Computed values

- the reaction Ru(CH3)Cp(CO)2* → Ru(cyclo[CCHCHCHCH])(CH3)(CO)2* + H* on Ru(0001) precovered with 10.1 O per nm², 1.59 nm² cell: harmonic transition-state theory on r2SCAN+rVV10//rev-vdW-DF2 (remark: the same calculation in rev-vdW-DF2 missed its lab check on clean surfaces' barriers; any barrier to entering the layer is left out; may be too fast, as any rise to the separated fragments isn't counted) log10 of the unblocked reaction probability per gas-surface encounter at 300 °C (no blocking by the layer) -2.7
- reaction Ir(MeCp)(chd)* → Ir(chd)* + (MeCp)* on Ir(211) precovered with 7.7 O per nm², 1.82 nm² cell, chd: 1,3-cyclohexadiene: harmonic transition-state theory on r2SCAN+rVV10//rev-vdW-DF2 (remark: the same calculation in rev-vdW-DF2 missed its lab check on clean surfaces' barriers; may be too fast, as any rise to the separated fragments isn't counted) log10 of the unblocked reaction probability per gas-surface encounter at 300 °C (no blocking by the layer) 0.0
- reaction Ti(CH3)2Cp2* → Ti(CH3)Cp2* + CH3* on Si-terminated C54-TiSi2(111) precovered with 17.6 Ti per nm², 1.82 nm² cell: harmonic transition-state theory on r2SCAN+rVV10//rev-vdW-DF2 (remark: the same calculation in rev-vdW-DF2 missed its lab check on clean surfaces' barriers; the program warned about an electronic state; a lower path, on which other bonds change too, may exist; only an estimate, as no saddle converged; may be too fast, as any rise to the separated fragments isn't counted) log10 of the probability of reaction per surface impingement from the gas at 300 °C 0.0
- reaction Ni(tmeda)Cl2* → NiCl2* + tmeda* on Ni/Si-terminated NiSi(111) precovered with 2.6 N(CH3)2 per nm², 1.54 nm² cell, tmeda: tetramethylethylenediamine: harmonic transition-state theory on rev-vdW-DF2 (remark: this method missed its lab check on clean surfaces' barriers; the path may rise further; any barrier to entering the layer is left out; only an estimate, as no saddle converged; may be too fast, as any rise to the separated fragments isn't counted) log10 of the unblocked reaction probability per gas-surface encounter at 300 °C (no blocking by the layer) -0.1
- SiH3CH3* → CH3* + SiH3* on silicon-terminated tetragonal MoSi2(112) with 4.0 preadsorbed PF3/nm², 1.24 nm² cell: harmonic transition-state theory on optB88-vdW//rev-vdW-DF2 (remark: the same calculation in rev-vdW-DF2 missed its lab check on clean surfaces' barriers; the layer has a lower arrangement that the search missed; counts from the reactant's rearranged layer; the top may be too high, as its layer is in a higher form than the reactant's; the search may have missed a lower arrangement of the layer; only an estimate, as no saddle converged) log10 of the unblocked reaction probability per gas-surface encounter at 300 °C (no blocking by the layer) -17.9
- bond scission in RhCl(CO)2* to give RhCl(CO)* and CO* on Rh(111) with a pre-existing C2H5 adlayer of density 5.0 nm⁻², 1.01 nm² cell: harmonic transition-state theory on RPBE//rev-vdW-DF2 (remark: the saddle has no imaginary mode on a rigid slab; may be too fast, as any rise to the separated fragments isn't counted) log10 of the unblocked reaction probability per gas-surface encounter at 300 °C (no blocking by the layer) -7.9
- fragmentation of surface-bound SiH3N(CH3)2 into N(CH3)2 and SiH3 adsorbates on Si-terminated NbSi2(10-12) after preadsorption of 16.9 × 10¹⁴ Nb atoms/cm², 1.53 nm² cell: harmonic transition-state theory on rev-vdW-DF2 (remark: this method missed its lab check on clean surfaces' barriers; the surface itself rearranges; counts from the reactant's rearranged layer; the layer is metastable; only an estimate, as no saddle converged; may be too fast, as any rise to the separated fragments isn't counted) log10 of the probability of reaction per surface impingement from the gas at 300 °C 0.0
- the reaction SiH3Cl* → SiH2Cl* + H* on Si-terminated CoSi2(111) precovered with 3.4 acac per nm², 1.49 nm² cell, acac: acetylacetonate: harmonic transition-state theory on RPBE//rev-vdW-DF2 (remark: the layer has a lower arrangement that the search missed; a lower path, on which other bonds change too, may exist; a lower path may have been missed; DFT didn't follow the whole path) log10 of the unblocked reaction probability per gas-surface encounter at 300 °C (no blocking by the layer) -22.2
- the reaction Ni(EtCp)2* → Ni(cyclo[C(CHCH3)CHCHCHCH])(EtCp)* + H* on Al/Ni-terminated NiAl(110) precovered with 4.9 C2H5 per nm², 1.64 nm² cell: harmonic transition-state theory on RPBE//rev-vdW-DF2 (remark: may be too fast, as any rise to the separated fragments isn't counted) log10 of the unblocked reaction probability per gas-surface encounter at 300 °C (no blocking by the layer) -22.0
- surface reaction SiHCl3* → SiCl3* + H* on the (110) face of CsCl-type RuSi with mixed Ru–Si termination and 6.2 preadsorbed CO per nm², 0.97 nm² cell: harmonic transition-state theory on RPBE//rev-vdW-DF2 (remark: DFT didn't follow the whole path; may be too fast, as any rise to the separated fragments isn't counted) log10 of the unblocked reaction probability per gas-surface encounter at 300 °C (no blocking by the layer) -15.8
- Si2H6* → 2 SiH3* on Si-precovered Mo(321) (5.4 Si/nm²), 1.11 nm² cell: harmonic transition-state theory on rev-vdW-DF2 (remark: this method missed its lab check on clean surfaces' barriers; the barrier may be far too high, as the top wasn't joined to the reactant; no saddle, as the path falls straight to the products; further bonds break past the saddle) log10 of the probability of reaction per surface impingement from the gas at 300 °C 0.0
- the reaction AlClI2* → AlI2* + Cl* on Al/Co-terminated CoAl(110) precovered with 6.6 Cl per nm², 0.91 nm² cell: harmonic transition-state theory on r2SCAN+rVV10//rev-vdW-DF2 (remark: the same calculation in rev-vdW-DF2 missed its lab check on clean surfaces' barriers; the energy of spin polarization is rev-vdW-DF2's; the program warned about an electronic state; the layer rearranges into a higher form than its reference, and a lower one may exist; any barrier to entering the layer is left out; no saddle was found on the path; the slab's lower magnetic state isn't used; may be too fast, as any rise to the separated fragments isn't counted) log10 of the unblocked reaction probability per gas-surface encounter at 300 °C (no blocking by the layer) -1.6
- the reaction cyclo[C(CH3)(SiI3)CHCHCHCH]* → (MeCp)* + SiI3* on Si-terminated HfSi(210) (axes b < c < a): harmonic transition-state theory on r2SCAN+rVV10//rev-vdW-DF2 (remark: the same calculation in rev-vdW-DF2 missed its lab check on barriers; it probably has a faster way to split; further bonds break past the saddle) log10 of the probability of reaction per surface impingement from the gas at 300 °C 0.0
- CoH(PF3)4* → CoH(PF3)3* + PF3* on the (100) face of CoSi, Co/Si-terminated, with 2.6 N(CH3)2 nm⁻² preadsorbed, 1.56 nm² cell: harmonic transition-state theory on rev-vdW-DF2 (remark: this method missed its lab check on clean surfaces' barriers; only an estimate, as no saddle converged; may be too fast, as any rise to the separated fragments isn't counted) log10 of the unblocked reaction probability per gas-surface encounter at 300 °C (no blocking by the layer) -10.5